Compound	Symmetry	Case	Theory	Remark	Result
Si(100)(2×1) with 0.5 ML OH and 0.5 ML H paired on each dimer, with OH confined to one side of the row	-	surface Si atom (bonded to O and 2 Si, and to O of the adsorbate; 1.4 Å below the adsorbate-free surface's top heavy atom) beside reacted HCOOH (inserted into a surface Si-Si bond), θ = 0.85 nm⁻²	r2SCAN+rVV10	other products may be lower	bond length d(Si-O) 1.65 Å; shortest Si-Si bond distance 2.33 Å; largest bond length d(Si–Si) 2.36 Å; Si(surface)-O(adsorbate) bond distance 1.65 Å
silylated SiO2 (α-cristobalite, (101) face) with 2.4 –OSi(CH₃)₃ and 2.4 residual OH per nm²	-	surface Si atom (bonded to O and 2 C, and to Cl of the adsorbate; 1.3 Å below the adsorbate-free surface's top heavy atom) beside reacted Cl2 (split into CH3Cl (with CH3 from the slab, with no bond to the surface) and Cl (on Si)), θ = 0.61 nm⁻²	r2SCAN+rVV10	one of several forms of this termination; other products may be lower	bond length d(Si-O) 1.64 Å; distance from Si to its nearest bonded C neighbour 1.84 Å; longest Si–C bond 1.85 Å; Si(surface)-Cl(adsorbate) bond distance 2.07 Å
Mo(110) with one threefold-site O atom per two top-layer Mo atoms (2×1 periodicity)	-	Si atom (bonded to O and 3 C) of intact adsorbed SiMe3(OMe), θ = 0.89 nm⁻²	r2SCAN+rVV10	at best metastable, as a reacted form is lower	bond length d(Si-O) 1.73 Å; distance from Si to its nearest bonded C neighbour 1.85 Å; longest Si–C bond 1.86 Å; height relative to the topmost heavy atom of the surface before adsorption 2.6 Å
OH/H-terminated Si0.5Ge0.5(100) (OH on Si and H on Ge of each dimer, alternating sides along the row)	-	surface Si atom (bonded to O, Si and Ge, and to O of the adsorbate; 1.4 Å below the adsorbate-free surface's top heavy atom) beside reacted acetic acid (inserted into a surface Ge-Si bond), θ = 0.82 nm⁻²	r2SCAN+rVV10	one random arrangement of the alloy; other products may be lower	bond length d(Si-O) 1.65 Å; r(Si-Si) 2.35 Å; bond length d(Si-Ge) 2.40 Å; Si(surface)-O(adsorbate) bond distance 1.66 Å
β-Si3N4(0001) (6.0 NH2/nm², 6.0 NH/nm²)	-	Si atom (in C6H15O3Si; bonded to 3 O, and to N of the surface) of the adsorbed product of the step N-H* + Si(OEt)4 → N-Si(OEt)3* + EtOH, θ = 0.67 nm⁻²	r2SCAN+rVV10	the product may have lower forms	bond length d(Si-O) 1.64 Å; length of the Si-N bond to the substrate 1.69 Å; height relative to the topmost heavy atom of the surface before adsorption 1.6 Å
clean RuAl(110)	-	Si atom (bonded to O and 3 C) of intact adsorbed SiMe3(OH), θ = 1.00 nm⁻²	r2SCAN+rVV10	-	bond length d(Si-O) 1.69 Å; bond length d(Si-C) 1.86 Å; height relative to the topmost heavy atom of the surface before adsorption 3.6 Å
adsorbate-free Ru (0001) facet	-	Si atom (bonded to O and 3 C) of intact adsorbed SiMe3(OMe), θ = 0.99 nm⁻²	r2SCAN+rVV10	-	bond length d(Si-O) 1.70 Å; distance from Si to its nearest bonded C neighbour 1.85 Å; longest Si–C bond 1.87 Å; height relative to the topmost heavy atom of the surface before adsorption 3.5 Å
cubic Y2O3	Ia-3, no. 206	Y-site Al complexed with Y-site Si, q = -1, point group C1	PBEsol at r2SCAN's lattice	the structure may be metastable in r2SCAN	length of the shortest Si–O bond at the defect center 1.744 Å; average distance between the defect Al atom and 3 neighboring O atoms 1.836 Å